First-principles data

Crystal; Symmetry; Case; Method; Remark; Result
Li4Ca2MgSi2N6; C2/m; conduction-band electrons; r2SCAN+SOC; -; "thermoelectric power (TEP) at room temperature with doping of 1e+18 per cubic centimetre -506 μV K⁻¹; thermoelectric power (TEP) at room temperature with doping of 1e+19 per cubic centimetre -310 μV K⁻¹; thermoelectric power (TEP) at room temperature with doping of 1e+20 per cubic centimetre -135 μV K⁻¹; thermoelectric power (TEP) at room temperature with doping of 1e+21 per cubic centimetre -67 μV K⁻¹"
Ba6Sc2W3O18; R-3m; p-type carriers; HSE06+SOC; -; "thermoelectric power (TEP) at room temperature with doping of 1e+18 per cubic centimetre 772 μV K⁻¹; thermoelectric power (TEP) at room temperature with doping of 1e+19 per cubic centimetre 574 μV K⁻¹; thermoelectric power (TEP) at room temperature with doping of 1e+20 per cubic centimetre 377 μV K⁻¹; thermoelectric power (TEP) at room temperature with doping of 1e+21 per cubic centimetre 188 μV K⁻¹"
YbMgGa4; P-6m2; electrons; HSE06+SOC; -; "thermoelectric power (TEP) at room temperature with doping of 1e+18 per cubic centimetre -10 μV K⁻¹; thermoelectric power (TEP) at room temperature with doping of 1e+19 per cubic centimetre -10 μV K⁻¹; thermoelectric power (TEP) at room temperature with doping of 1e+20 per cubic centimetre -9 μV K⁻¹; thermoelectric power (TEP) at room temperature with doping of 1e+21 per cubic centimetre -8 μV K⁻¹"
Zn2SnSiN4; I-4; p-type carriers; r2SCAN+SOC; -; "thermoelectric power (TEP) at room temperature with doping of 1e+18 per cubic centimetre 678 μV K⁻¹; thermoelectric power (TEP) at room temperature with doping of 1e+19 per cubic centimetre 481 μV K⁻¹; thermoelectric power (TEP) at room temperature with doping of 1e+20 per cubic centimetre 293 μV K⁻¹; thermoelectric power (TEP) at room temperature with doping of 1e+21 per cubic centimetre 149 μV K⁻¹"
GaAlTe2; P-6m2; p-type carriers; r2SCAN+SOC; The undoped crystal's own electrons and holes change the coefficient by 10 μV/K or more up to 10¹⁸ per cm³ at 900 K, and the second set's often at heavier doping and lower temperature too. Those values hang on the gap, and on giving electrons and holes the same relaxation time. r2SCAN usually makes a gap too narrow. HSE06 gives these bands a gap of 1.10 eV; "thermoelectric power (TEP) at room temperature with doping of 1e+18 per cubic centimetre 385 μV K⁻¹; thermoelectric power (TEP) at room temperature with doping of 1e+19 per cubic centimetre 198 μV K⁻¹; thermoelectric power (TEP) at room temperature with doping of 1e+20 per cubic centimetre 65 μV K⁻¹"
BaSnGe3O9; P-6c2; p-type carriers; HSE06+SOC; -; "thermoelectric power (TEP) at room temperature with doping of 1e+18 per cubic centimetre 725 μV K⁻¹; thermoelectric power (TEP) at room temperature with doping of 1e+19 per cubic centimetre 526 μV K⁻¹; thermoelectric power (TEP) at room temperature with doping of 1e+20 per cubic centimetre 328 μV K⁻¹; thermoelectric power (TEP) at room temperature with doping of 1e+21 per cubic centimetre 133 μV K⁻¹"
alpha'-distrontium silicate; -; conduction-band electrons; r2SCAN+SOC; -; "thermoelectric power (TEP) at room temperature with doping of 1e+18 per cubic centimetre -390 μV K⁻¹; thermoelectric power (TEP) at room temperature with doping of 1e+19 per cubic centimetre -201 μV K⁻¹; thermoelectric power (TEP) at room temperature with doping of 1e+20 per cubic centimetre -62 μV K⁻¹"
SrBPO5; P3121; holes; HSE06+SOC; -; "thermoelectric power (TEP) at room temperature with doping of 1e+18 per cubic centimetre 637 μV K⁻¹; thermoelectric power (TEP) at room temperature with doping of 1e+19 per cubic centimetre 440 μV K⁻¹; thermoelectric power (TEP) at room temperature with doping of 1e+20 per cubic centimetre 251 μV K⁻¹; thermoelectric power (TEP) at room temperature with doping of 1e+21 per cubic centimetre 87 μV K⁻¹"
NaAsS2; P2_1/c; conduction-band electrons; r2SCAN+SOC; -; "thermoelectric power (TEP) at room temperature with doping of 1e+18 per cubic centimetre -486 μV K⁻¹; thermoelectric power (TEP) at room temperature with doping of 1e+19 per cubic centimetre -291 μV K⁻¹; thermoelectric power (TEP) at room temperature with doping of 1e+20 per cubic centimetre -125 μV K⁻¹; thermoelectric power (TEP) at room temperature with doping of 1e+21 per cubic centimetre -29 μV K⁻¹"
Pb3TiO5; P2_1; p-type carriers; HSE06+SOC; -; "thermoelectric power (TEP) at room temperature with doping of 1e+18 per cubic centimetre 530 μV K⁻¹; thermoelectric power (TEP) at room temperature with doping of 1e+19 per cubic centimetre 333 μV K⁻¹; thermoelectric power (TEP) at room temperature with doping of 1e+20 per cubic centimetre 153 μV K⁻¹; thermoelectric power (TEP) at room temperature with doping of 1e+21 per cubic centimetre 44 μV K⁻¹"
Zn3BeS4; I-42m; p-type carriers; HSE06+SOC; -; "thermoelectric power (TEP) at room temperature with doping of 1e+18 per cubic centimetre 560 μV K⁻¹; thermoelectric power (TEP) at room temperature with doping of 1e+19 per cubic centimetre 366 μV K⁻¹; thermoelectric power (TEP) at room temperature with doping of 1e+20 per cubic centimetre 191 μV K⁻¹; thermoelectric power (TEP) at room temperature with doping of 1e+21 per cubic centimetre 69 μV K⁻¹"
MgHgTe2; I-42d; holes; r2SCAN+SOC; -; "thermoelectric power (TEP) at room temperature with doping of 1e+18 per cubic centimetre 494 μV K⁻¹; thermoelectric power (TEP) at room temperature with doping of 1e+19 per cubic centimetre 299 μV K⁻¹; thermoelectric power (TEP) at room temperature with doping of 1e+20 per cubic centimetre 126 μV K⁻¹; thermoelectric power (TEP) at room temperature with doping of 1e+21 per cubic centimetre 37 μV K⁻¹"
reedmergnerite (NaSi3BO8); -; conduction-band electrons; r2SCAN+SOC; -; "thermoelectric power (TEP) at room temperature with doping of 1e+18 per cubic centimetre -407 μV K⁻¹; thermoelectric power (TEP) at room temperature with doping of 1e+19 per cubic centimetre -216 μV K⁻¹; thermoelectric power (TEP) at room temperature with doping of 1e+20 per cubic centimetre -70 μV K⁻¹"
AgCuS; Pnma; holes; r2SCAN+SOC; The undoped crystal's own electrons and holes change the coefficient by 10 μV/K or more up to 10¹⁸ per cm³ at 600 K and up to 10¹⁹ at 900 K, and the second set's often at heavier doping and lower temperature too. Those values, of which some even have their sign reversed, hang on the gap, and on giving electrons and holes the same relaxation time. r2SCAN usually makes a gap too narrow. HSE06 gives these bands a gap of 1.23 eV; "thermoelectric power (TEP) at room temperature with doping of 1e+18 per cubic centimetre 512 μV K⁻¹; thermoelectric power (TEP) at room temperature with doping of 1e+19 per cubic centimetre 317 μV K⁻¹; thermoelectric power (TEP) at room temperature with doping of 1e+20 per cubic centimetre 148 μV K⁻¹; thermoelectric power (TEP) at room temperature with doping of 1e+21 per cubic centimetre 65 μV K⁻¹"
PbZnF6; R-3; p-type carriers; HSE06+SOC; -; "thermoelectric power (TEP) at room temperature with doping of 1e+18 per cubic centimetre 760 μV K⁻¹; thermoelectric power (TEP) at room temperature with doping of 1e+19 per cubic centimetre 561 μV K⁻¹; thermoelectric power (TEP) at room temperature with doping of 1e+20 per cubic centimetre 363 μV K⁻¹; thermoelectric power (TEP) at room temperature with doping of 1e+21 per cubic centimetre 165 μV K⁻¹"
Cs2PtC2; P-3m1; conduction-band electrons; HSE06+SOC; -; "thermoelectric power (TEP) at room temperature with doping of 1e+18 per cubic centimetre -420 μV K⁻¹; thermoelectric power (TEP) at room temperature with doping of 1e+19 per cubic centimetre -229 μV K⁻¹; thermoelectric power (TEP) at room temperature with doping of 1e+20 per cubic centimetre -97 μV K⁻¹; thermoelectric power (TEP) at room temperature with doping of 1e+21 per cubic centimetre -54 μV K⁻¹"